the In-Au-Ag compound In2AuAg [Fm-3m] was studied in r2SCAN+SOC, where its average volume per atom equals 20.5 Å^3/atom.
Within MS0, BaHSCl [P63mc] is found to have an average volume per atom of 27.1 Å^3/atom.